Calculated properties

TiGa2O5 (#63) by r2SCAN → volume 11 Å³/atom
GaGeAsS (#156), mobile electrons by r2SCAN+SOC (remark: The undoped crystal's own electrons and holes change the coefficient by 10 μV/K or more up to 10¹⁸ per cm³ at 900 K, and the second set's often at heavier doping and lower temperature too. Those values hang on the gap, and on giving electrons and holes the same relaxation time. r2SCAN usually makes a gap too narrow. HSE06 gives these bands a gap of 1.50 eV) → highest power factor over relaxation time (300 K) 23 ×10¹⁰ W/(m K² s), highest power factor over relaxation time (600 K) 64 ×10¹⁰ W/(m K² s), highest power factor over relaxation time (900 K) 100 ×10¹⁰ W/(m K² s)
barium monogermanide (#63), mobile electrons by HSE06+SOC → Seebeck coefficient at 600 K (doping 1e+18 per cm³) -11 μV/K, Seebeck coefficient at 600 K (doping 1e+19 per cm³) -11 μV/K, Seebeck coefficient at 600 K (doping 1e+20 per cm³) -14 μV/K, Seebeck coefficient at 600 K (doping 1e+21 per cm³) -33 μV/K
BaTi4P6O24 (#148) by r2SCAN → isochoric specific heat at 298 K 0.628 J/(g K)
Eu3RbF10 (#225) by r2SCAN → rms displacement along one axis at 0 K (Rb) 0.053 Å, rms displacement along one axis at 0 K (Eu) 0.032 Å, rms displacement along one axis at 0 K (F) 0.066 Å
ZrBaGe3O9 (#188) by r2SCAN → electron Frohlich coupling 2.73, electron polaron binding 149 meV, electron polaron mass 0.86 m_e, hole Frohlich coupling 9.00, mean longitudinal polar phonon 53 meV
barium metaantimonate (#162) by r2SCAN → band edge's slope at 300 K (conduction edge at a fixed lattice) -0.40 meV/K, band edge's zero point shift (conduction edge at a fixed lattice) -187 meV, band edge's shift at 300 K (conduction edge at a fixed lattice) -257 meV
AgInTeS (Cc) by r2SCAN+rVV10 → highest phonon frequency 325 cm-1, highest longitudinal phonon frequency at gamma 325 cm-1, mean phonon frequency 136 cm-1, Debye temperature of the mean phonon frequency 261 K, widest phonon gap 41 cm-1, zero point energy 25.3 meV/atom
Sn2V (#70) by r2SCAN → formation energy 0.0 eV/atom
ZnZrF6 (Fm-3m), holes by r2SCAN+SOC → Seebeck coefficient at 300 K (doping 1e+18 per cm³) 779 μV/K, Seebeck coefficient at 300 K (doping 1e+19 per cm³) 581 μV/K, Seebeck coefficient at 300 K (doping 1e+20 per cm³) 382 μV/K, Seebeck coefficient at 300 K (doping 1e+21 per cm³) 185 μV/K
SnTi3O8 (#3), valence-band holes by r2SCAN+SOC → Seebeck coefficient at 600 K (doping 1e+18 per cm³) 820 μV/K, Seebeck coefficient at 600 K (doping 1e+19 per cm³) 622 μV/K, Seebeck coefficient at 600 K (doping 1e+20 per cm³) 425 μV/K, Seebeck coefficient at 600 K (doping 1e+21 per cm³) 239 μV/K
NaLa(CO3)2 (Pmc21) by r2SCAN → calculated band gap 4.8 eV
Zn3Ba2As2O2 (#139), mobile electrons by r2SCAN+SOC (remark: The undoped crystal's own electrons and holes change the coefficient by 10 μV/K or more up to 10¹⁸ per cm³ at 600 K and up to 10¹⁹ at 900 K, and the second set's often at heavier doping and lower temperature too. Those values hang on the gap, and on giving electrons and holes the same relaxation time. r2SCAN usually makes a gap too narrow. HSE06 gives these bands a gap of 0.96 eV) → highest power factor over relaxation time (300 K) 5.1 ×10¹⁰ W/(m K² s), highest power factor over relaxation time (600 K) 13 ×10¹⁰ W/(m K² s), highest power factor over relaxation time (900 K) 21 ×10¹⁰ W/(m K² s)
lithium zinc orthosilicate (#31) by r2SCAN → rms displacement along one axis at 298 K (Li) 0.099 Å, rms displacement along one axis at 298 K (Zn) 0.081 Å, rms displacement along one axis at 298 K (Si) 0.066 Å, rms displacement along one axis at 298 K (O) 0.079 Å
W3CrS8 (#187), temp. 300 K by r2SCAN+rVV10 → cubic forces at classical thermal displacements percent of harmonic 12, four phonon percent of heat carrying phonons scattering 4, tunnelling percent of conductivity 0.00
Al2Ru3Si3 (#2) by HSE06+SOC → undoped Seebeck coefficient with scattering by density of states (300 K) 976 μV/K, undoped Seebeck coefficient with scattering by density of states (600 K) 498 μV/K, undoped Seebeck coefficient with scattering by density of states (900 K) 336 μV/K
HgZnO2 (R-3m) by r2SCAN → nearest neighbours (Hg–O) 1.98 Å, nearest neighbours (Zn–O) 2.12 Å
ScGeMoO6 (#102), temp. 600 K by r2SCAN+U → median free path (heat carriers) 14 nm, median speed (heat carriers) 4.1 km/s, median lifetime (heat carriers) 2.9 ps
Ba(ClO4)2·3H2O (#176) by r2SCAN → mean phonon frequency (Ba) 73 cm-1, mean phonon frequency (H) 1654 cm-1, mean phonon frequency (Cl) 651 cm-1, mean phonon frequency (O) 450 cm-1
Ca2Ga2SiO8H2 (#121), valence-band holes by r2SCAN+SOC (remark: The holes are so heavy that they may hop rather than move in bands, which the calculation assumes) → Seebeck coefficient at 300 K (doping 1e+18 per cm³) 787 μV/K, Seebeck coefficient at 300 K (doping 1e+19 per cm³) 589 μV/K, Seebeck coefficient at 300 K (doping 1e+20 per cm³) 390 μV/K, Seebeck coefficient at 300 K (doping 1e+21 per cm³) 187 μV/K
SnIn2MgAs4 (#121) by r2SCAN+rVV10 → mean phonon frequency (Mg) 247 cm-1, mean phonon frequency (In) 120 cm-1, mean phonon frequency (Sn) 135 cm-1, mean phonon frequency (As) 167 cm-1
cubic perovskite barium lithium hydride by r2SCAN → isochoric specific heat at 298 K 0.482 J/(g K)
Li4UO5 (I4/m) by r2SCAN → energy above hull 0.0 meV/atom, cohesive energy 5.31 eV/atom, density 5.78 g/cm³, formation energy with spin-orbit coupling -2.736 eV/atom [measured: formation enthalpy = -2639.4 kJ/mol (298.15 K, solution calorimetry)]
tetragonal Ni3Ta by r2SCAN → highest phonon energy 34 meV
YLaO2 (#166), valence-band holes by r2SCAN+SOC (remark: The undoped crystal's own electrons and holes change the coefficient by 10 μV/K or more up to 10²⁰ per cm³ at 300 K, up to 10²¹ at 600 K and up to 10²¹ at 900 K, and the second set's often at heavier doping and lower temperature too. Those values, of which some even have their sign reversed, hang on the overlap, and on giving electrons and holes the same relaxation time. r2SCAN can close a real gap. HSE06 gives these bands no gap) → Seebeck coefficient at 900 K (doping 1e+18 per cm³) -16 μV/K, Seebeck coefficient at 900 K (doping 1e+19 per cm³) -15 μV/K, Seebeck coefficient at 900 K (doping 1e+20 per cm³) -8 μV/K, Seebeck coefficient at 900 K (doping 1e+21 per cm³) 42 μV/K
NdTlSe2 (#166), mobile electrons by HSE06 → Seebeck coefficient at 300 K (doping 1e+18 per cm³) -598 μV/K, Seebeck coefficient at 300 K (doping 1e+19 per cm³) -401 μV/K, Seebeck coefficient at 300 K (doping 1e+20 per cm³) -212 μV/K, Seebeck coefficient at 300 K (doping 1e+21 per cm³) -68 μV/K
tricalcium diantimonide (#164), temp. 300 K by r2SCAN+rVV10 → lattice thermal conductivity (a) 1.9 W/(m K), lattice thermal conductivity (b) 1.9 W/(m K), lattice thermal conductivity (c) 2.5 W/(m K)
K3I2Br (P-3m1) by r2SCAN+rVV10 → mean phonon frequency (K) 108 cm-1, mean phonon frequency (I) 58 cm-1, mean phonon frequency (Br) 72 cm-1
Mn2Ba3O6 (#139) by r2SCAN+U → vibrational free energy (50 K) 46 meV/atom, vibrational free energy (100 K) 43 meV/atom, vibrational free energy (200 K) 31 meV/atom, vibrational free energy (298 K) 8 meV/atom, vibrational free energy (600 K) -100 meV/atom, vibrational free energy (1000 K) -302 meV/atom
NiNbB2 (#62) by r2SCAN → mean phonon frequency (Nb) 209 cm-1, mean phonon frequency (Ni) 244 cm-1, mean phonon frequency (B) 582 cm-1
HfTaO3N (P21) by r2SCAN → highest phonon frequency 823 cm-1, highest longitudinal phonon frequency at gamma 822 cm-1, mean phonon frequency 394 cm-1, Debye temperature of the mean phonon frequency 756 K, widest phonon gap 0 cm-1, zero point energy 73.3 meV/atom
AlHg2CuSe4 (#82), temp. 300 K by r2SCAN+rVV10 → cubic forces at classical thermal displacements percent of harmonic 24, four phonon percent of heat carrying phonons scattering 37, tunnelling percent of conductivity 13